r2SCAN+rVV10 shifted to the HSE06 gap run on trigonal Br8 Cd2 Cs3 K1 (P-3m1) finished: onset of direct absorption at 1 per μm = 4.69 eV, calculated onset above band gap = 0.02 eV, onset of direct absorption at 10 per μm = 5.36 eV, direct absorption at 589 nm = 0.00 per μm, efficiency of an ideal solar cell 0.5 μm thick by direct absorption = 0.0 %
HSE06 hybrid DFT run on triclinic C₁₈H₃₂MnN₂O₈P₂ (P-1) finished: calculated band gap = 2.38 eV
r2SCAN meta-GGA run on Y2Pd3Ga5 (Cmc21) finished: volume = 17.9 Å³ per atom
r2SCAN+U shifted to the HSE06 gap run on Li2UNbO6 (P21/c) finished: refractive index at long wavelengths = 2.15, electronic permittivity = 4.63, refractive index at 589 nm = 2.22, birefringence at long wavelengths = 0.032, birefringence at 589 nm = 0.037, Abbe number = 24
r2SCAN+rVV10 shifted to the HSE06 gap run on monoclinic C₁₁H₁₂Cl₄CuN₂ (C2/c) finished: refractive index at 589 nm (at 35° from c) = 1.73, refractive index at 589 nm (along b) = 1.77, refractive index at 589 nm (at 46° from a) = 1.90
r2SCAN meta-GGA run on LaIrSi2 (Cmcm) finished: shear modulus = 55.4 GPa, Young's modulus = 145 GPa, Poisson ratio = 0.31, density = 8.26 g/cm³, hydrostatic bulk modulus = 128 GPa, universal anisotropy index = 0.21
HSE06 hybrid DFT run on C16H12BrNO (P-1) finished: calculated least direct gap = 3.63 eV, calculated band gap with spin-orbit coupling = 3.63 eV
r2SCAN meta-GGA run on cubic C1 Sc6 Sn2 (Fm-3m) finished: sizes of spin moments (with spin-orbit coupling, Sc) = 0.21 μB, net spin moment (with spin-orbit coupling) = 2.84 μB per formula unit
r2SCAN meta-GGA run on Sr2Cu2Sn (Immm) finished: shear modulus = 25.4 GPa, Young's modulus = 64.8 GPa, Poisson ratio = 0.27, density = 5.62 g/cm³, hydrostatic bulk modulus = 47.6 GPa, universal anisotropy index = 0.31
r2SCAN+rVV10 run on monoclinic Br3 Cl1 Cs6 H2 (C2/m) finished: formation energy = -1.48 eV per atom
HSE06 hybrid DFT run on Rb3VF6 (C2/m) finished: calculated band gap = 3.71 eV
GW (G0W0@r2SCAN) run on SnO (Pmn21) finished: calculated band gap = 2.47 eV [lab value: SnO (P4/nmm): band gap = 0.7 eV (indirect, optical absorption)]